Calculated properties

Compound & Space group & Method & Rigidity modulus [GPa] & Young's modulus [GPa] & expt. \\
\hline
SiB$_{4}$O$_{8}$ & Pba2 & r2SCAN & 121 & 285 & - \\
elpasolite Cs2NaScF6 & Fm-3m & r2SCAN & 22 & 56 & - \\
ZnIr$_{2}$Ti$_{3}$C & Fd$\bar{3}$m & PBEsol & 95 & 251 & - \\
InTi$_{2}$C & P6$_{3}$/mmc & r2SCAN & 107 & 254 & - \\
MgSc$_{4}$B$_{6}$ & Cmmm & r2SCAN & 114 & 258 & - \\
GaZn$_{5}$ & P$\bar{6}$2m & PBEsol & 6 & 17 & - \\
Th4N4S3 & Amm2 & r2SCAN & 48 & 124 & - \\
lithium scandium tetrafluoride (LiScF$_{4}$) & I4$_{1}$/a & r2SCAN & 34 & 91 & - \\
Ta$_{2}$O$_{3}$ & R$\bar{3}$ & r2SCAN & 77 & 199 & - \\
ReHf$_{2}$B$_{2}$ & P4/mbm & r2SCAN & 181 & 435 & - \\
CdHgLi$_{2}$Rb$_{2}$S$_{4}$ & P$\bar{4}$m2 & r2SCAN & 14 & 36 & - \\
copper iron selenide (CuFeSe$_{2}$) & P$\bar{4}$2m & r2SCAN & 20 & 51 & - \\
Nb$_{2}$NaCS$_{2}$ & P6$_{3}$/mmc & PBEsol & 60 & 153 & - \\
CoTaO4 & P-421m & r2SCAN & 123 & 318 & - \\
BeZnTe$_{2}$ & Pna2$_{1}$ & r2SCAN & 32 & 81 & - \\
Pd$_{2}$LiSi & Fm$\bar{3}$m & r2SCAN & 50 & 134 & - \\
demicheleite-(I) (bismuth sulfoiodide) & Pnma & r2SCAN & 8 & 20 & - \\
monoclinic sodium azide & - & r2SCAN & 10 & 27 & - \\
VTiZnLiN$_{4}$ & Pc & r2SCAN & 56 & 146 & - \\
PtCa$_{2}$O$_{4}$ & Pbam & r2SCAN & 63 & 164 & - \\
Ga$_{2}$AgAsS$_{2}$ & Cmc2$_{1}$ & r2SCAN & 26 & 70 & - \\
rocksalt silver chloride & Fm$\bar{3}$m & r2SCAN+rVV10 & 8 & 24 & shear modulus = 8.1 GPa (rocksalt), Young's modulus = 20 GPa \\
ZnCo2Se4 & C2/m & r2SCAN+rVV10 & 31 & 83 & - \\
Bi$_{2}$SnBa$_{2}$ & Immm & r2SCAN+rVV10 & 19 & 48 & - \\